DFT results

When Ca on Hf's site next to Nb on Hf's site in monoclinic HfO2 [P21/c] (charge 0, spin 1/2, about C1 symmetry, nucleus: Nb with 7 O at 1.86 to 2.32 Å, part of the defect, 3.73 Å from the atom with the most spin) is calculated with HSE06 (remark: transition-metal guests' couplings missed their lab check; this charge is never the stable one), the isotropic ⁹³Nb hyperfine coupling a is -0.81 MHz and the axial ⁹³Nb hyperfine coupling b (A∥ = a + 2b) is -0.23 MHz.